Calculations on C16H16N4 in P-1 with r²SCAN+rVV10 yield a formation enthalpy of 0.0 eV per atom.
Calculations on CsTe2Tl in I4/mcm with r²SCAN+rVV10 yield a conduction-band effective mass of 0.28 m_0.
With DFT-r2SCAN, we obtain for Ni9Ti2Zn in P4/mmm (remark: metallic, and in good metals electrons carry most of the heat) a bulk/shear modulus ratio of 2.07, a longitudinal acoustic velocity of 6.33 km/s, a transverse acoustic velocity of 3.43 km/s, a mean sound velocity v_m of 3.83 km/s, a T_D of 508 K and a minimum lattice contribution to the thermal conductivity of 1.5 W/(m K).
With DFT-r2SCAN, we obtain for ErSi2 in P6/mmm a L* (CIELAB colour) of 87, a CIELAB a* of 0.00, a CIE b* of 4 and a chroma in the CIE L*a*b* colour space of 4.